| Crystal | Space group | Case | Functional | Remark | Result |
|---|---|---|---|---|---|
| clean wurtzite ZnO(10-10) | - | ordered monolayer of the carboxylic acid C12H24O3 (R-COOH → RCOO* + H*, R = 11-hydroxyundecyl, H* on a surface anion), 4.47 molecules per square nanometre, with 3 in the computational cell | rev-vdW-DF2 | this kind of calculation missed its lab check; such tilts were far too large | average chain tilt angle with respect to the surface normal 38 deg |
| GaN(0001) with 75% of the surface Ga atoms terminated by NH2 and 25% by NH3, after replacement of 8.6 NH2/nm² with Br | - | 1.05 nm² slab cell | RPBE//r2SCAN+rVV10 | a rebuilt layer, which a real surface needn't reach; the polar slab has an unscreened field | vacuum level shift relative to the unmodified surface, referenced to the electrostatic potential deep in the slab 2.54 eV |
| cubic Y2O3 | Ia-3, No. 206 | V_Y-V_O pair, charge -2, spin 1/2, on the Y site with 6 O at a mean 2.28 Å, about C1 symmetry, nucleus: O with 4 Y at 2.28 to 2.30 Å, 4.58 Å from the atom with the most spin | HSE06 | - | site-projected net spin of p character (PAW sphere) 0.007 electrons |
| Ag | Fm-3m, No. 225 | C_i diffusion, p(CH4) = p(H2) = 1 bar, assuming a dilute solution and no compound formation | PBEsol + harmonic transition-state theory on rescaled r2SCAN geometries and vibrations | the same calculation in r2SCAN missed its lab check on diffusivities | log₁₀[Φ/(atoms m⁻¹ s⁻¹)] at 100 °C -46.5; log₁₀[Φ/(atoms m⁻¹ s⁻¹)] at 400 °C -12.8; log₁₀[Φ/(atoms m⁻¹ s⁻¹)] at 800 °C 3.0 |
| clean bixbyite In2O3(111) surface | - | I atom (bonded to 2 In of the surface) of reacted SiH2I2 (split into H2ISi (on O) and I (on In)), θ = 0.56 nm⁻² | HSE06 ΔSCF on r2SCAN+rVV10 geometries | not checked against measurements; other products may be lower | I 3d5/2 binding energy shift relative to I bonded to Si in gas-phase SiH2I2 -2.11 eV |
| gaseous C2F5CH=CH2 | - | name: 3,3,4,4,4-pentafluoro-1-butene | G0W0@ωB97X-D3(BJ)//ωB97X-D3(BJ) | not checked against measurements | electron binding energy of occupied level 18, numbered downward from the highest with degenerate levels taken together 26.6 eV; electron binding energy of occupied level 19, numbered downward from the highest with degenerate levels taken together 38.5 eV; electron binding energy of occupied level 20, numbered downward from the highest with degenerate levels taken together 39.8 eV |
| GaSb:Hg (F-43m, N_Hg = 5.5×10²⁰ cm⁻³, 3.12% of Ga sites) | - | ordered neutral dopants, r2SCAN+rVV10 lattice parameters of the pristine host, spin-orbit coupling neglected | r²SCAN | not checked against measurements | EV(doped) − EV(undoped) with the host cores aligned 0.115 eV; band-unfolding weight of the VBM state 94 %; fraction of the valence band edge state on mercury 2.5 %; host-core-aligned shift of the conduction band minimum (CBM) with doping 0.050 eV; Bloch character retained by the conduction band edge 97 %; atom-projected weight of Hg at the conduction band edge EC 0.4 % |
| reaction BH2(NiPr2)(g) → BH(NiPr2)(g) + H(g) | - | - | r2SCAN-D4//ωB97X-D3(BJ) | not checked against measurements | BDE at 0 K 4.27 eV |
| amorphous mixed oxide of indium, gallium and zinc in the atomic proportions 4:1:1 | - | Zn atom (bonded to 4 O; 2.43 Å from the defect) at interstitial H (charge +1; as a hydroxyl; nearest metals Zn at 2.4 Å, Ga at 2.5 Å, In at 2.6 Å, In at 2.8 Å and In at 2.9 Å) | HSE06 on r2SCAN geometries | such values missed their lab check; a learned potential made the glass; the sign means little, as η is near 1 | electric quadrupole interaction constant C_Q(⁶⁷Zn) -21.5 MHz |
| aqueous [Pb(C3H2O4)2(H2O)]²⁻ | - | seesaw, singlet, ligand bound by 3 carboxyl O; ligand, in any protonation state: malonate | B3LYP-D4/C-PCM with 12 explicit outer waters | - | dav(Pb–O_carboxyl) 2.420 Å; average lead–water bond length 2.679 Å; number of H-bonds donated by the solute to the outer waters 1; no. of H-bonds accepted from outer H₂O 12 |
| reaction Rh(EtCp)(chd)* → Rh(cyclo[C(CHCH3)CHCHCHCH])(chd)* + H* on Rh(100) | - | chd: 1,3-cyclohexadiene | harmonic transition-state theory on r2SCAN+rVV10//rev-vdW-DF2 | the same calculation in rev-vdW-DF2 missed its lab check on barriers; a bond is so stretched that an adsorbate may be little more than its pieces; an adsorbate's ring lies on the surface, and has nearly left its metal | 300 °C reverse rate constant per site at unit coverages, log10(k/s⁻¹) -20.0 |
| amorphous In-Zn oxide (In:Zn = 1:2) | - | In atom (bonded to 5 O; 3.93 Å from the defect) at interstitial H (charge -1; as H on metal; nearest metals Zn at 1.7 Å, Zn at 1.8 Å, In at 2.9 Å, Zn at 3.0 Å and Zn at 3.2 Å) | r²SCAN | such values missed their lab check, which had only other elements; a learned potential made the glass; usually not the lowest form at this charge; the sign means little, as η is near 1 | ¹¹⁵In C_Q -147 MHz; η (EFG) 0.93 |
| InGaZnO4 | P2/m, No. 10 | Sn_In-N_O pair, cation-ordered, In site with 6 O neighbours (mean 2.19 Å) and O site with 3 In + 1 Zn neighbours (mean 2.12 Å), moment 2 μB in charge state +2 and 1 μB in charge state +1, metastable configuration at charge +1 | HISS | one charge is never the lowest (negative U); the pair isn't bound at some charges | offset ΔQ of the potential energy curve minima for charge states +2 and +1 3.53 amu^½ Å; maximum atomic displacement between charge states +2 and +1 0.20 Å |
| amorphous mixed oxide of indium, gallium and zinc in the atomic proportions 5:1:6 | - | In atom (neighbours O at 2.05, 2.05 and 2.14 Å; nearest metal Zn at 3.34 Å; 1.96 Å from the defect) with the most spin in its sphere at an O vacancy with one H 2.7 Å away (charge 0; as H on metal; the missing O was bonded to 2 In and 2 Zn; the metals nearest to the vacant site are In at 2.0 Å, Zn at 2.0 Å, In at 2.2 Å, Zn at 2.7 Å and Ga at 3.6 Å) | r²SCAN | not checked against measurements; a learned potential made the glass; this method's Ga and In couplings were 30 to 70% too small in two measured radicals; the isotropic part lacks core polarization; this form is never the stable one in HSE06 | ¹¹⁵In isotropic hyperfine coupling constant 4655 MHz; smallest-magnitude principal value of the ¹¹⁵In hyperfine tensor 4538 MHz; ¹¹⁵In hyperfine interaction along the principal axis of second-strongest coupling 4541 MHz; A_max(¹¹⁵In) (hyperfine principal value of largest magnitude) 4885 MHz |
| Ti2AlN | P63/mmc, No. 194 | vacancy-mediated Li diffusion, substitutional on the Al site, paired with V_Al | RPBE on r2SCAN geometries | not checked against measurements; activation energies built on it missed their lab check | migration barrier within the (001) plane 0.74 eV; energy of the highest solute–vacancy exchange transition state above the lowest-energy solute–vacancy pair 0.64 eV |
| bare Ge(100), with buckled dimers (p(2×2)) | - | Sn atom (bonded to 4 N) of intact adsorbed Sn(NMe2)4, coverage 0.78 per nm² | r2SCAN ΔSCF on r2SCAN+rVV10 geometries | its lab check passed, but had no case like this; its calibration, in a metal, may not carry over; at best metastable, as a reacted form is lower; less sure, as electrons probably drifted into a level that the hole pulls down | Sn 3d5/2 BE (vs. E_vac of the adsorbate-free surface, one-point calibration to experiment) 491.02 eV |
| Pt2Al3 | P-3m1 | free-standing 2.99 nm thick (10-10) film, 25 atomic layers, both faces Al-terminated, 300 K, current along [1-210] | r²SCAN | not checked against measurements | width-normalised ballistic conductance for a chemical potential shift of -0.2 eV 18.1 G₀/nm; width-normalised ballistic conductance for a chemical potential shift of -0.1 eV 16.9 G₀/nm; width-normalised ballistic conductance for a chemical potential shift of +0.1 eV 15.6 G₀/nm; width-normalised ballistic conductance for a chemical potential shift of +0.2 eV 15.2 G₀/nm |
| sublimation 1/2 Ga2(C7H16NO2)2(Me)4(s) → GaC9H22NO2(g) (C7H16NO2 has SMILES COCCNCC(C)(C)[O-]) | - | hypothetical molecular crystal isostructural with its aluminum counterpart, space group P-1, 2 formula units per primitive cell | PBE0-D4//rev-vdW-DF2 | the same calculation in rev-vdW-DF2 missed its lab check on differences between like compounds | magnitude of the static lattice energy (vibrations neglected) 112.0 kJ/mol; molar enthalpy of sublimation at T = 298 K, taken as the electronic sublimation energy minus 2RT 107.0 kJ/mol |
| ordered Sc0.125Al0.875N | Cm, No. 8 | Pb_Sc, alloy with ordered site occupancies | r²SCAN | - | lead Bader net charge at a total defect charge of +1 1.60 e; lead Bader net charge at a total defect charge of 0 1.23 e; lead Bader net charge at a total defect charge of -1 0.92 e |
| rocksalt ZrN | Fm-3m, No. 225 | diffusion of the Pd_Zr-V_Zr complex, path: the lowest for long-range travel | GGA-PBEsol | a rival form or path lies close; not checked against measurements | migration barrier at a hydrostatic volumetric strain of -1.5% 2.990 eV; migration barrier at a hydrostatic volumetric strain of +1.5% 2.787 eV; migration energy at -2% biaxial strain in the (001) plane for the most favorable orientation 3.101 eV; migration energy at +2% biaxial strain in the (001) plane for the most favorable orientation 2.611 eV; lowest migration barrier over all orientations with uniaxial stress along [100] giving -1% strain 2.927 eV; lowest migration barrier over all orientations with uniaxial stress along [100] giving +1% strain 2.837 eV |
| WC | P-6m2 | free-standing 3.06 nm thick (11-20) film, 21 atomic layers, 300 K, current along [0001] | r²SCAN | not checked against measurements; magnetic here, unlike the bulk, perhaps spuriously; functionals differ widely on its moments | Sharvin conductance per unit width 11.3 G₀/nm; ballistic conductance per unit cross-sectional area 0.286 ×10¹⁵ S/m²; ballistic conductance per unit area normalised by its bulk value 1.29; CRTA conductivity divided by the bulk value at identical τ 1.07; G↑/(G↑ + G↓) in the ballistic limit (↑ = majority spin) 58 % |
| initially unpassivated ruthenium (10-10) surface with chlorine adsorbed to an areal density of 17.4 atoms/nm² | - | reaction 1/2 Cl2(g) → Cl(surface), 0.92 nm² slab cell | r2SCAN+rVV10 | this method missed its lab check; a rebuilt layer, which a real surface needn't reach; its electronic state is in doubt; r2SCAN+rVV10's magnetism here may be an artefact | mean ΔE_rxn from zero up to this coverage -1.59 eV; average reaction energy from 13.1 per nm² to this coverage -0.57 eV |
| an extra Mg atom in amorphous SiOₓ with x = 1.75 | - | mean over cells' lowest sites | DD-PBE0 on r2SCAN geometries | not checked against measurements; the glass is a bond-switching model | (2+/0) charge transition level above the VBM 4.13 eV |
| individual C atom on an unsupported graphene layer without defects | - | - | r2SCAN+rVV10 | bonds of the sheet break open; the atom probably desorbs more easily than it passes; changing places with one of the sheet's atoms may be far easier; changing places with one of the sheet's atoms is probably far easier | ZPE correction to Ea for passing through the sheet, from the adsorbed configuration 0.04 eV |
| a bilayer of GaSe-type GaInS2 (S-Ga-In-S from the bottom) on GaSe in AbbA AbbA stacking | - | sites lettered from the bottom, anions in capitals, strained to a common lattice | rev-vdW-DF2 | not checked against measurements | electrostatic potential offset between vacuum plateaus (top minus bottom) -297.4 mV |
| amorphous gallium-zinc oxide (5:1 Ga:Zn) | - | O atom (bonded to 2 Ga and 1 Zn; 2.93 Å from the defect) (the lower in coupling of 2 such) at an O vacancy with one H 2.4 Å away (charge -1; as H on metal; the missing O was bonded to 3 Ga; the metals nearest to the vacant site are Ga at 1.5 Å, Ga at 1.7 Å, Ga at 2.1 Å, Ga at 3.1 Å and Zn at 3.4 Å) | r²SCAN | such values missed their lab check; a learned potential made the glass; metals trap two of the electrons | oxygen-17 quadrupolar coupling C_Q 4.54 MHz; η (EFG) 0.25 |
| α-Al2O3 | - | Mg_Al-C_O pair, charge 0, spin 1/2, about C1 symmetry, nucleus: Al with 5 O at 1.79 to 2.06 Å and 1 C at 2.00 Å, 2.0 Å from the atom with the most spin | HSE06 | the isotropic part lacks core polarization | aluminum-27 A-tensor principal value closest to zero 9.18 MHz; intermediate-magnitude principal value of the ²⁷Al hyperfine tensor 9.46 MHz; ²⁷Al principal hyperfine constant Aii (largest in magnitude) 26.0 MHz |
| adsorbate-free Mo (110) facet | - | N atom (bonded to 2 H and C, and to Mo of the surface) of intact adsorbed tBuNH2, θ = 0.89 nm⁻² | r2SCAN ΔSCF on r2SCAN+rVV10 geometries | its lab check passed, but had no case like this | N 1s binding energy (referenced to the Fermi level, calibrated to one measured line) 399.73 eV |
| HfZrO4 | Pc | La on Zr's site, polar orthorhombic phase, Hf and Zr in alternate (001) planes, charge +1, spin 1, about C1 symmetry, nucleus: Zr with 7 O at 2.02 to 2.28 Å, 7.23 Å from the atom with the most spin | HSE06 | a lower, rearranged state exists; the defect's images may have set the spin's place; the isotropic part is numerically unsure by about 3 MHz; the isotropic part lacks core polarization | isotropic ⁹¹Zr HFCC 8.24 MHz |
| product complex of the gas-phase ligand exchange Cu(iPr-amd) + AlI3 → CuI + Al(iPr-amd)I2 | - | singlet; iPr-amd: N,N'-diisopropylacetamidinate | ωB97M-V//ωB97X-D3(BJ) | not checked against measurements | 298 K enthalpy referenced to the isolated reactants -352.2 kJ/mol |
| Ta4N5 | I4/m, No. 87 | Mo_Ta | optB86b-vdW on r2SCAN geometries | not checked against measurements | Mo impurity formation energy, referenced to bulk Mo and bulk Ta 1.73 eV |
| the reaction SiH3CH3* → CH3* + SiH3* on Si-terminated IrSi(011) (axes b < a < c) precovered with 4.4 PF3 per nm² | - | 1.57 nm² cell | harmonic transition-state theory on RPBE//rev-vdW-DF2 | - | log10(sr) at 300 °C, with sr the reactive sticking coefficient without blocking by the layer -31.7 |